DFT results

r2SCAN run on CsRbAs₃ [Fmmm, No. 69], K_{Cs} defect, on 1 of 6 sublattice sites finished: a-axis length = 9.193 Å, b-axis length = 10.26 Å, c = 15.98 Å, mean dopant–neighbour distance over the 8 closest atoms = 3.753 Å, per-atom volume change ΔV/V0 = -1.591 %
r2SCAN run on HfWSi2C4 [P3m1], Ga substituting for Si (site 1 of 2), 1 in 8 finished: a-axis length = 3.239 Å, c = 10.94 Å, mean dopant–neighbour distance over the 4 closest atoms = 2.053 Å, per-atom volume change ΔV/V0 = 1.203 %
r2SCAN run on Sr₂AgGeSi₂ [Fmmm, No. 69], Ga_{Si} defect, on 1 of 8 sublattice sites finished: a-axis length = 8.584 Å, b-axis length = 9.221 Å, c = 14.85 Å, mean dopant–neighbour distance over the 3 closest atoms = 2.468 Å, per-atom volume change ΔV/V0 = 0.559 %
rVV10 run on Sn2Pt3S3Se7 [P3m1], In substituting for Sn (next to 6 Se), 1 in 6 finished: a-axis length = 3.813 Å, c = 26.88 Å, mean dopant–neighbour distance over the 6 closest atoms = 2.768 Å, per-atom volume change ΔV/V0 = -1.069 %
PBEsol run on VPdNi₄ [F4̄3m, No. 216], Zn_{Pd} defect, on 1 of 4 sublattice sites finished: a-axis length = 6.504 Å, mean dopant–neighbour distance over the 16 closest atoms = 2.731 Å, per-atom volume change ΔV/V0 = -0.082 %
r2SCAN run on GaAlAs₂ [P3m1, No. 156], Si_{Al} defect (site 3 of 3), on 1 of 9 sublattice sites finished: a-axis length = 4.007 Å, c = 19.70 Å, mean dopant–neighbour distance over the 4 closest atoms = 2.422 Å, per-atom volume change ΔV/V0 = 0.043 %
HSE06 run on NaAgV₂O₄F₄ [P2/c, No. 13], Zr_{V} defect, on 1 of 8 sublattice sites finished: a-axis length = 10.42 Å, b-axis length = 6.005 Å, c = 5.002 Å, mean dopant–neighbour distance over the 5 closest atoms = 2.037 Å, per-atom volume change ΔV/V0 = 1.463 %
r2SCAN run on PdAu₇ [Fm3̄m, No. 225], Ag_{Au} defect (next to 12 Au), 14.3% Ag substitution finished: a-axis length = 8.182 Å, mean dopant–neighbour distance over the 12 closest atoms = 2.893 Å, per-atom volume change ΔV/V0 = -0.272 %
r2SCAN run on Ti₃MoC₃N [R3m, No. 160] finished: a-axis length = 3.043 Å, c = 29.91 Å, mass density = 6.013 g/cc, mean NN distance = 2.144 Å, separation of the closest pair of atoms = 2.122 Å
r2SCAN+D3(BJ) run on SiS [Cmc2₁, No. 36] finished: a-axis length = 3.311 Å, b-axis length = 13.58 Å, c = 3.929 Å, mass density = 2.262 g/cc, mean NN distance = 2.151 Å, average distance from Si to its 4 nearest neighbors = 2.257 Å; vs lab value: SiS (phase not stated): density = 1.85 g/cm³
r2SCAN run on CdZnSSe [P4̄m2, No. 115], P_{S} defect, on 1 of 8 sublattice sites finished: a-axis length = 4.032 Å, c = 11.78 Å, mean dopant–neighbour distance over the 4 closest atoms = 2.415 Å, per-atom volume change ΔV/V0 = -0.034 %
r2SCAN run on YCo₃Ga₂ [P6/mmm, No. 191], Zr_{Y} defect (6-fold site), on 1 of 6 sublattice sites finished: a-axis length = 8.720 Å, c = 4.021 Å, mean dopant–neighbour distance over the 6 closest atoms = 2.695 Å, per-atom volume change ΔV/V0 = -0.826 %